formula, case, functional, remark, result
a-In–Ga–Zn–O with cation ratio In:Ga:Zn = 1:4:1, "Ga atom (with a share of the trapped electrons; neighbours O at 1.93, 1.93 and 1.94 Å; nearest metal Zn at 2.47 Å; 1.46 Å from the defect) at an O vacancy (charge 0; the missing O was bonded to 2 Ga and 1 Zn; nearest metals Zn at 1.3 Å, Ga at 1.5 Å, Ga at 2.9 Å, Ga at 3.2 Å and Ga at 3.3 Å)", r²SCAN, such values missed their lab check; a learned potential made the glass, quadrupole coupling C_Q of ⁷¹Ga -26.2 MHz; field-gradient asymmetry η 0.38
amorphous-phase Ga2O3, "Ga atom (with a share of the trapped electrons; neighbours O at 1.92, 2.01, 2.01 and 2.11 Å; nearest metal Ga at 2.46 Å; 3.34 Å from the defect) at interstitial H (charge -1; as a hydroxyl; nearest metals Ga at 2.5 Å, Ga at 2.6 Å, Ga at 3.1 Å, Ga at 3.1 Å and Ga at 3.2 Å)", r²SCAN, such values missed their lab check; a learned potential made the glass; metals trap two of the electrons; includes a lasting rearrangement of the glass, quadrupole coupling C_Q of ⁷¹Ga -13.9 MHz; field-gradient asymmetry η 0.68
amorphous Ga-Zn oxide (Ga:Zn = 2:1), "Ga atom (bonded to 4 O; 3.67 Å from the defect) at interstitial H (charge +1; as a hydroxyl; nearest metals Zn at 2.4 Å, Ga at 2.5 Å, Ga at 2.8 Å, Ga at 2.8 Å and Ga at 2.9 Å)", LAK on r²SCAN geometries, such values missed their lab check; a learned potential made the glass; includes a lasting rearrangement of the glass, quadrupole coupling C_Q of ⁷¹Ga -11.7 MHz
non-crystalline In-Ga oxide of metal composition In:Ga = 1:5, "Ga atom (bonded to 4 O; 3.26 Å from the defect) at interstitial H (charge -1; as H on metal; nearest metals Ga at 1.5 Å, Ga at 3.0 Å, Ga at 3.0 Å, Ga at 3.2 Å and Ga at 3.3 Å)", r²SCAN, such values missed their lab check; a learned potential made the glass; usually not the lowest form at this charge, quadrupole coupling C_Q of ⁷¹Ga -12.4 MHz; field-gradient asymmetry η 0.82
non-crystalline Ga-Zn oxide of metal composition Ga:Zn = 1:1, "Ga atom (bonded to 4 O; 3.49 Å from the defect) at an O vacancy (charge +2; the missing O was bonded to 2 Ga and 1 Zn; nearest metals Ga at 2.0 Å, Ga at 2.1 Å, Zn at 2.5 Å, Ga at 3.3 Å and Ga at 3.4 Å)", LAK on r²SCAN geometries, such values missed their lab check; a learned potential made the glass, quadrupole coupling C_Q of ⁷¹Ga 11.2 MHz
non-crystalline Ga-Zn oxide of metal composition Ga:Zn = 5:1, "Ga atom (bonded to 5 O; 3.01 Å from the defect) at an O vacancy holding two H (charge 0; as two H on metals; the missing O was bonded to 3 Ga; nearest metals Ga at 1.9 Å, Ga at 2.1 Å, Ga at 2.6 Å, Ga at 3.0 Å and Ga at 3.4 Å)", HSE06 on r²SCAN geometries, such values missed their lab check; a learned potential made the glass, quadrupole coupling C_Q of ⁷¹Ga 26.5 MHz